Calculated properties

rhombohedral Sn5SSe3Te (R3m, #160) was studied in PET-OMat-S (machine-learned potential), where its K0 equals 31 GPa.
monoclinic K2PdO3 (C2/m, #12) was studied in GGA-PBEsol, where its K0 equals 88 GPa.
Within GGA-PBEsol, tetragonal ScPt5S (P4/mmm, #123) is found to have a K0 of 205 GPa.
Nb3VP4 (P3m1) was studied in PET-OMat-S (machine-learned potential) (remark: doubtful: it relaxed to a cell whose proportions differ from the given one's by over 8%), where its K0 equals 156 GPa.
trigonal Al3As3Si3SeS2 (P31m, #157) was studied in rev-vdW-DF2, where its K0 equals 34 GPa.
Within GGA-PBEsol, orthorhombic Cu2CdSnSe2Te2 (Fmm2, #42) is found to have a K0 of 56 GPa.
HgMg4SSe4 (R3m) was studied in PET-OMAD-S (machine-learned potential), where its K0 equals 48 GPa.
Within GGA-PBEsol, HfV2Al4 (I4/mmm) is found to have a K0 of 139 GPa.